Computed values

Compound	Symmetry	Theory	Remark	Energy of mixing from NaAuC2 and KAuC2 in the P4/mmm structure [meV/atom]
K2NaAu3C6	C2/m	HSE06 hybrid DFT	doubtful: it includes the strain energy of another functional's geometry	12.29